Crystal & Symmetry & Case & Theory & Remark & Result \\
\hline
interface model of monoclinic HfO2(001) on a-SiO2 & - & Hf atom (bonded to 6 O at 2.10 to 2.52 Å and 1 Hf at 3.81 Å; 1.9 Å from the defect's centre; 1.4 Å into the monoclinic HfO2 from the interface) at an O vacancy (charge -1; spin moment 1 μB; 1.5 Å into the monoclinic HfO2 from the interface) in a stack & HSE06 ΔSCF & atoms' shifts narrowly missed their lab check; one small model of the interface; the mean of any spin-split line; the frozen core made Hf's shifts 21% too large in test molecules & Hf 4f core-electron binding energy (CEBE) minus its mean inside the monoclinic HfO2 without the defect -1.48 eV \\
amorphous indium gallium zinc oxide with an atomic ratio of In:Ga:Zn = 2:1:1 & - & O atom (bonded to 2 In and 2 Zn; 3.87 Å from the defect) at interstitial H (charge +1; as a hydroxyl; nearest metals Zn at 2.4 Å, In at 2.6 Å, Zn at 2.6 Å, Ga at 2.7 Å and In at 2.8 Å) & r²SCAN & such values missed their lab check; a learned potential made the glass; includes a lasting rearrangement of the glass & ¹⁷O NMR quadrupolar coupling parameter C_Q 3.53 MHz; quadrupolar asymmetry parameter ηQ 0.29 \\
AlN(10-10), with one NH2 on each top Al and one H on each top N, after adsorbing 8.6 HF per nm² & - & reaction HF(g) → HF(surface, split or whole), 0.93 nm² cell & r2SCAN+rVV10 & not checked against measurements; a rebuilt layer, which a real surface needn't reach & coverage-averaged reaction energy, 0 → this coverage -1.83 eV; interval-averaged reaction energy (coverage from 6.5/nm² to the current coverage) -1.99 eV \\
amorphous indium gallium zinc oxide with an atomic ratio of In:Ga:Zn = 5:1:6 & - & O atom (neighbours In at 2.05 Å (which has 5 O), In at 2.15 Å (5 O), In at 2.31 Å (6 O), In at 2.54 Å (6 O); 2.59 Å from the defect) at an O vacancy (charge +2; the missing O was bonded to 3 In and 1 Zn; nearest metals In at 2.4 Å, In at 2.5 Å, Zn at 2.7 Å, In at 2.9 Å and Zn at 3.1 Å), 1 eV broadening, energy scale calibrated to ZnO's measured peak & LAK with a full core hole on r2SCAN geometries & such values missed their lab check; a learned potential made the glass & X-ray absorption onset E_onset at the O K edge (0.25 Mb criterion) 530.26 eV; center of mass of the O K-edge XAS spectrum between 528 and 548 eV 537.71 eV; energy of the 1st of 4 peaks in the oxygen K-edge X-ray absorption spectrum 530.7 eV; position of the 2nd of 4 oxygen K-edge absorption peaks 533.2 eV; photon energy at the 3rd of 4 O K-edge absorption maxima 537.7 eV; position of the 4th of 4 absorption peaks at the O K edge 539.5 eV \\
CH3I(ads) → CH3(ads) + I(ads) on the Ir(111) surface & - & - & rev-vdW-DF2 & this method missed its lab check & ETS − EIS, with the adsorbed reactant as initial state 0.51 eV; ETS relative to the gas-phase reactant -0.55 eV \\
the reaction CHCHCCH* → CHCCHC* + H* on Ru(10-11) & - & - & RPBE//rev-vdW-DF2 & not checked against measurements & reaction energy E_rxn, non-interacting separate adsorbates -0.31 eV \\
L10 AuCu & P4/mmm & (100) top surface, current along [010], single crystal with fully diffuse surfaces & RPBE + a Boltzmann size-effect model & not checked against measurements; its bulk resistivity comes from a calculation that missed its lab check; the lattice has imaginary phonons at 295 K in one or more functionals & 295 K resistivity of a 5 nm-thick film 12.7 micro-ohm cm; 295 K resistivity of a 10 nm-thick film 8.29 micro-ohm cm; 295 K resistivity of a 20 nm-thick film 5.84 micro-ohm cm \\
clean W(110) & - & reaction Mo(NMe2)4 → C8H23MoN4* + H* (by C-H scission; Mo(NMe2)4 = tetrakis(dimethylamido)molybdenum) at a full inhibitor layer of butanethiol (bound by BuSH → C4H9* + S* + ½ H2; 2.7 per nm²), less one molecule per cell,, 1.48 nm² cell & optB88-vdW//r2SCAN+rVV10 & not checked against measurements & final-state energy with products adsorbed, relative to reactants at infinite separation -1.37 eV \\